First-principles data

Calculations on gaseous SbCl3(SMe2) (name: trichloro(dimethyl sulfide)antimony) with ωB97M-V//ωB97X-D3(BJ) (remark: not checked against measurements) yield a vertical ionization potential of 9.00 eV, an adiabatic ionisation potential (AIP) for forming the cation as weakly bound fragments of 8.35 eV, an EA (vertical) of 0.23 eV, an adiabatic electron affinity (AEA) of 1.70 eV and an anion vertical detachment energy of 3.51 eV. Calculations on Hf at the Σ17(410)[001] STGB in fcc Cu (area per solute atom of 0.79 nm²) with r2SCAN (remark: only its sign was checked against measurements) yield a change in Griffith work of interfacial separation per solute atom (Rice-Wang, negative if embrittling), solute at the energetically preferred site on either fracture surface of 1.24 eV and a Δ(2γ_int), solute at its most stable site on either fracture surface of 0.25 J/m^2. Calculations on the aqueous reaction HF + H10F2N4Si4 (SMILES F[Si]1(F)N[SiH2]N[SiH2]N[SiH2]N1) → SiF3(NHSiH2NHSiH2NHSiH2NH2) (undissociated molecules at 1 mol/L in pure water, no explicit solvent) with r2SCAN-D4/SMD//B3LYP-D4 (remark: checked against only a few measurements; the continuum hydrates HF too weakly) yield a Gibbs free energy of reaction at 25 °C of -39.2 kJ mol⁻¹. Calculations on SiH₃N(CH₃)₂ adsorbed on the PF₃-precovered Si-terminated Mo₃Si(110) surface (3.7 PF₃/nm²) (cell cross-section 1.35 nm^2) with rev-vdW-DF2 (remark: the layer rearranges into a higher form than its reference, and a lower one may exist) yield a maximum Si-H bond length within the adsorbate of 1.72 Å. With r2SCAN on HSE06 geometries, we obtain for Al on Si's site next to C on Si's site in 4H-SiC in P63mc (4H polytype, charge 0, spin 1/2, on the quasi-cubic site of Si and the quasi-cubic site of Si, about C1 symmetry, nucleus: Si with 4 C at 1.87 to 1.94 Å, 1.94 Å from the atom with the most spin) a Voronoi spin population of the atom of 0.004 electrons. Calculations on a copper–vacancy defect pair (Cu_Zn–Va_O) in wurtzite ZnO in P6₃mc, #186 (charge 0, spin 1/2, about Cs symmetry, nucleus: Zn with 4 O at 1.96 to 2.00 Å, 3.19 Å from the atom with the most spin) with PBEsol on HSE06 geometries (remark: this charge is never the stable one; not a gapped ground state in this method; the isotropic part lacks core polarization) yield an isotropic hyperfine coupling constant of ⁶⁷Zn of -1.08 MHz and a ⁶⁷Zn anisotropic hyperfine constant b (A∥ = a + 2b) of -0.59 MHz. Calculations on an O atom (bonded to 1 Ga and 3 Zn; to 1 Ga and 2 Zn without the defect; 3.80 Å from the defect) at interstitial H (charge +1; as a hydroxyl; nearest metals Zn at 2.4 Å, Zn at 2.5 Å, Zn at 2.5 Å, Zn at 2.6 Å and Zn at 2.6 Å) in amorphous Ga-Zn oxide (Ga:Zn = 1:5) with LAK on r2SCAN geometries (remark: such values missed their lab check; a learned potential made the glass) yield a NQCC C_Q for ¹⁷O of 3.56 MHz. With r2SCAN+rVV10, we obtain for w-Al₀.₇₅Sc₀.₂₅N with 6.25% O on the anion sublattice and 2.08% compensating vacancies on the cation sublattice ((0001)-oriented film at +1% epitaxial strain, biaxial, one Al₃₅Sc₁₂N₄₅O₃ special quasirandom structure, uniform switching through the hexagonal layered (h-BN-type) phase) a VTS per cation of 20.23 Å3, a c/a ratio at the transition state of 1.357 and a calculated bandgap energy (at the transition state) of 2.3 eV. Calculations on interstitial magnesium (Mgᵢ) in cubic BN (charge-neutral) with r2SCAN yield a d(Mg–B) for the 2nd closest B atom of 1.90 Å, a k_stretch(Mg–B) for the 2nd closest B atom to Mg of 17.1 eV/Å², a magnesium–boron separation for the 3rd to 4th closest neighbouring boron atoms of 1.94 Å, a k_stretch(Mg–B) for the 3rd–4th nearest B of 15.1 eV/Å², a magnesium–nitrogen separation for the 4th to 5th closest neighbouring nitrogen atoms of 1.98 Å and a k_stretch(Mg–N) for the 4th–5th nearest N of 7.0 eV/Å². Calculations on O diffusion along the coincidence interface of Ru(0001) with N-terminated WC-type TaN(0001) (matched at 16:13 surface cells, rotated by 13.9°, TaN strained by 2.2% and 2.2%) with RPBE (remark: the same calculation in r2SCAN missed its lab check; an idealized interface) yield an energy change on segregation from the lowest-energy site in bulk Ru (negative if energetically favourable) of -2.13 eV. With transition-state theory on ωB97M-V//r2SCAN+rVV10 with a CCSD(T) cluster correction, we obtain for the ligand transfer F* + GeCl4 → Cl* + GeFCl3, which hands Cl to a top Si atom (originally bonded to 3 O and 1 F) on F-covered amorphous SiO₂ (4.1 F atoms/nm²) (1.45 nm^2 surface supercell) (remark: r2SCAN+rVV10 missed its lab check on barriers; one patch of a glass that a learned potential made; the surface is metastable, as it has a lower form) a log10 of the rate of passing over the activation barrier in s⁻¹ per available site, gas reactant at 1 Torr, 150 °C of -21.2, a log10 of the rate of passing over the activation barrier in s⁻¹ per available site, gas reactant at 1 Torr, 250 °C of -17.0, a log10 of the rate of passing over the activation barrier in s⁻¹ per available site, gas reactant at 1 Torr, 350 °C of -14.1, a log10 of the rate constant (s⁻¹) from the adsorbed state at 150 °C of -16.0, a log10 of the rate constant (s⁻¹) from the adsorbed state at 250 °C of -10.6 and a log10 of the rate constant (s⁻¹) from the adsorbed state at 350 °C of -7.0. With r2SCAN+rVV10, we obtain for InCl₃ on clean monoclinic ZrO₂(1̄11) (adsorbed without dissociation, 0.75/nm²) a minimum Cl-Zr distance between adsorbate Cl and surface Zr of 2.75 Å, a minimum In-O distance between adsorbate In and surface O of 2.04 Å and a maximum adsorption-induced In–Cl bond length change of 0.167 Å.